First-principles data

Formula & System & Theory & Remark & Result \\
\hline
amorphous HfAl2O5 & one N2 molecule, at one cell's bottleneck, centred 1.89 Å from the nearest atom of the undisturbed glass, closest contact N to O 2.03 Å, at the transition state & r2SCAN+rVV10 & a learned potential made the glass; for the intact gas, which may also react with the glass; the gas reacts beyond the saddle; the gas is partly an ion, which semilocal DFT favours; a lower path may be missing & harmonic wavenumber of the guest with the glass held still (highest mode) 2230 cm-1; harmonic wavenumber of the guest with the glass held still (2nd highest mode) 630 cm-1; harmonic wavenumber of the guest with the glass held still (3rd highest mode) 500 cm-1; harmonic wavenumber of the guest with the glass held still (4th highest mode) 390 cm-1; harmonic wavenumber of the guest with the glass held still (5th highest mode) 300 cm-1 \\
GeSe2 in non-crystalline form & one CH4 molecule, saddle point at a single cell's diffusion bottleneck, whose center is 2.25 Å from the closest atom of the guest-free glass, closest contact d(H–Se) = 2.77 Å & r2SCAN+rVV10 & a learned potential made the glass & harmonic wavenumber of the guest with the glass held still (7th highest mode) 1320 cm-1; harmonic wavenumber of the guest with the glass held still (8th highest mode) 1290 cm-1; harmonic wavenumber of the guest with the glass held still (9th highest mode) 1290 cm-1; harmonic wavenumber of the guest with the glass held still (10th highest mode) 270 cm-1; harmonic wavenumber of the guest with the glass held still (11th highest mode) 260 cm-1; harmonic wavenumber of the guest with the glass held still (12th highest mode) 220 cm-1 \\
CaMgSi2O6 in non-crystalline form & one H2O molecule, at one cell's bottleneck, in a ring of 3 Mg, 2 Si and 5 O atoms, centred 1.52 Å from the nearest atom of the undisturbed glass, closest contact H to O 1.54 Å, at the transition state & r2SCAN+rVV10 & a learned potential made the glass; bonds of the glass change; for the intact gas, which may also react with the glass; one of the path's saddles is unconfirmed, so the barrier may be too low; a lower path may be missing & harmonic wavenumber of the guest with the glass held still (highest mode) 3650 cm-1; harmonic wavenumber of the guest with the glass held still (2nd highest mode) 2920 cm-1; harmonic wavenumber of the guest with the glass held still (3rd highest mode) 1600 cm-1; harmonic wavenumber of the guest with the glass held still (4th highest mode) 1140 cm-1; harmonic wavenumber of the guest with the glass held still (5th highest mode) 780 cm-1; harmonic wavenumber of the guest with the glass held still (6th highest mode) 540 cm-1 \\
Si30B8O72 model of borosilicate glass with four B for every 15 Si & one CO2 molecule, most stable site in a single supercell, center 2.8 Å from the nearest unperturbed host atom, shortest guest–host distance d(C–O) = 2.84 Å, static & r2SCAN+rVV10 & the glass is a bond-switching model & harmonic wavenumber of the guest with the glass held still (7th highest mode) 80 cm-1; harmonic wavenumber of the guest with the glass held still (8th highest mode) 80 cm-1; harmonic wavenumber of the guest with the glass held still (9th highest mode) 70 cm-1 \\
amorphous Ta2O5 & one triplet O2 molecule, at one cell's lowest site, centred 2.5 Å from the nearest atom of the undisturbed glass, closest contact O to O 2.65 Å, at rest & r2SCAN+rVV10 & a learned potential made the glass; the search can miss sites where the gas takes an electron or reacts & harmonic wavenumber of the guest with the glass held still (highest mode) 1620 cm-1; harmonic wavenumber of the guest with the glass held still (2nd highest mode) 210 cm-1; harmonic wavenumber of the guest with the glass held still (3rd highest mode) 170 cm-1; harmonic wavenumber of the guest with the glass held still (4th highest mode) 120 cm-1; harmonic wavenumber of the guest with the glass held still (5th highest mode) 90 cm-1; harmonic wavenumber of the guest with the glass held still (6th highest mode) 50 cm-1 \\
amorphous MgSiO3 & one He atom, at one cell's lowest site, centred 2.37 Å from the nearest atom of the undisturbed glass, closest contact He to O 2.48 Å, at rest & r2SCAN+rVV10 & a learned potential made the glass & harmonic wavenumber of the guest with the glass held still (highest mode) 350 cm-1; harmonic wavenumber of the guest with the glass held still (2nd highest mode) 160 cm-1; harmonic wavenumber of the guest with the glass held still (3rd highest mode) 120 cm-1 \\
amorphous SiOₓ with x = 1.5 (modelled as Si44O66) & one NH3 molecule, at one cell's bottleneck, in a ring of 7 Si and 5 O atoms, centred 1.57 Å from the nearest atom of the undisturbed glass, closest contact H to O 1.80 Å, at the transition state & r2SCAN+rVV10 & the glass is a bond-switching model; for the intact gas, which may also react with the glass; a lower path may be missing & harmonic wavenumber of the guest with the glass held still (7th highest mode) 890 cm-1; harmonic wavenumber of the guest with the glass held still (8th highest mode) 750 cm-1; harmonic wavenumber of the guest with the glass held still (9th highest mode) 510 cm-1; harmonic wavenumber of the guest with the glass held still (10th highest mode) 390 cm-1; harmonic wavenumber of the guest with the glass held still (11th highest mode) 230 cm-1 \\
As2Se3 in non-crystalline form & one NH3 molecule, saddle point at a single cell's diffusion bottleneck, whose center is 2.41 Å from the closest atom of the guest-free glass, closest contact d(H–Se) = 2.35 Å & r2SCAN+rVV10 & a learned potential made the glass; a lower path may be missing & harmonic wavenumber of the guest with the glass held still (highest mode) 3540 cm-1; harmonic wavenumber of the guest with the glass held still (2nd highest mode) 3490 cm-1; harmonic wavenumber of the guest with the glass held still (3rd highest mode) 3340 cm-1; harmonic wavenumber of the guest with the glass held still (4th highest mode) 1600 cm-1; harmonic wavenumber of the guest with the glass held still (5th highest mode) 1580 cm-1; harmonic wavenumber of the guest with the glass held still (6th highest mode) 1090 cm-1 \\
WO3 in non-crystalline form & one N2 molecule, saddle point at a single cell's diffusion bottleneck, whose center is 3.34 Å from the closest atom of the guest-free glass, closest contact d(N–O) = 3.12 Å & r2SCAN+rVV10 & a learned potential made the glass; its cells are open ones, with large voids; the gas only turns or shifts at the saddle; the barrier is only a lower bound for its path; a lower path may be missing & harmonic wavenumber of the guest with the glass held still (highest mode) 2500 cm-1; harmonic wavenumber of the guest with the glass held still (2nd highest mode) 70 cm-1; harmonic wavenumber of the guest with the glass held still (3rd highest mode) 60 cm-1; harmonic wavenumber of the guest with the glass held still (4th highest mode) 40 cm-1 \\
Hf2Si2O5N2 in non-crystalline form & one Ar atom, at one cell's bottleneck, in a ring of 3 Hf, 1 Si, 3 N and 1 O atoms, centred 2.22 Å from the nearest atom of the undisturbed glass, closest contact Ar to N 2.50 Å, at the transition state & r2SCAN+rVV10 & a learned potential made the glass & harmonic wavenumber of the guest with the glass held still (highest mode) 310 cm-1; harmonic wavenumber of the guest with the glass held still (2nd highest mode) 260 cm-1 \\
amorphous GeS2 & one NH3 molecule, at one cell's lowest site, centred 2.07 Å from the nearest atom of the undisturbed glass, closest contact N to Ge 1.98 Å, at rest & r2SCAN+rVV10 & a learned potential made the glass; bonds of the glass change & harmonic wavenumber of the guest with the glass held still (highest mode) 3400 cm-1; harmonic wavenumber of the guest with the glass held still (2nd highest mode) 3170 cm-1; harmonic wavenumber of the guest with the glass held still (3rd highest mode) 3080 cm-1; harmonic wavenumber of the guest with the glass held still (4th highest mode) 1580 cm-1; harmonic wavenumber of the guest with the glass held still (5th highest mode) 1540 cm-1; harmonic wavenumber of the guest with the glass held still (6th highest mode) 1300 cm-1 \\
Nb2O5 in non-crystalline form & one Kr atom, most stable site in a single supercell, center 2.92 Å from the nearest unperturbed host atom, shortest guest–host distance d(Kr–O) = 3.17 Å, static & r2SCAN+rVV10 & a learned potential made the glass; bonds of the glass change & harmonic wavenumber of the guest with the glass held still (highest mode) 80 cm-1; harmonic wavenumber of the guest with the glass held still (2nd highest mode) 60 cm-1; harmonic wavenumber of the guest with the glass held still (3rd highest mode) 50 cm-1 \\
amorphous TiSi2O6 & one Xe atom, at one cell's bottleneck, in a ring of 2 Ti, 4 Si and 6 O atoms, centred 1.86 Å from the nearest atom of the undisturbed glass, closest contact Xe to O 2.79 Å, at the transition state & r2SCAN+rVV10 & a learned potential made the glass & harmonic wavenumber of the guest with the glass held still (highest mode) 180 cm-1; harmonic wavenumber of the guest with the glass held still (2nd highest mode) 140 cm-1 \\
Al3O3N in non-crystalline form & one triplet O2 molecule, saddle point at a single cell's diffusion bottleneck, whose center is 1.4 Å from the closest atom of the guest-free glass, closest contact d(O–Al) = 1.93 Å & r2SCAN+rVV10 & a learned potential made the glass; bonds of the glass change; the search can miss sites where the gas takes an electron or reacts; for the intact gas, which may also react with the glass; the gas reacts beyond the saddle; the gas is partly an ion, which semilocal DFT favours; some of the gas's spin passes to the glass; a lower path may be missing & harmonic wavenumber of the guest with the glass held still (highest mode) 1020 cm-1; harmonic wavenumber of the guest with the glass held still (2nd highest mode) 510 cm-1; harmonic wavenumber of the guest with the glass held still (3rd highest mode) 400 cm-1; harmonic wavenumber of the guest with the glass held still (4th highest mode) 330 cm-1; harmonic wavenumber of the guest with the glass held still (5th highest mode) 290 cm-1 \\
silicon-rich hydrogenated amorphous silicon nitride (SiN:H) with 13% H (modelled as Si52N56H16) & one Ar atom, at one cell's lowest site, centred 2.11 Å from the nearest atom of the undisturbed glass, closest contact Ar to H 2.38 Å, at rest & r2SCAN+rVV10 & the glass is a bond-switching model & harmonic wavenumber of the guest with the glass held still (highest mode) 160 cm-1; harmonic wavenumber of the guest with the glass held still (2nd highest mode) 110 cm-1; harmonic wavenumber of the guest with the glass held still (3rd highest mode) 80 cm-1 \\
La2Si2O7 in non-crystalline form & one H2O molecule, most stable site in a single supercell, center 1.25 Å from the nearest unperturbed host atom, shortest guest–host distance d(H–O) = 1.49 Å, static & r2SCAN+rVV10 & a learned potential made the glass; bonds of the glass change; for the intact gas, which may also react with the glass; counted from a lower form of the glass & harmonic wavenumber of the guest with the glass held still (highest mode) 2770 cm-1; harmonic wavenumber of the guest with the glass held still (2nd highest mode) 2640 cm-1; harmonic wavenumber of the guest with the glass held still (3rd highest mode) 1550 cm-1; harmonic wavenumber of the guest with the glass held still (4th highest mode) 1130 cm-1; harmonic wavenumber of the guest with the glass held still (5th highest mode) 1020 cm-1; harmonic wavenumber of the guest with the glass held still (6th highest mode) 880 cm-1 \\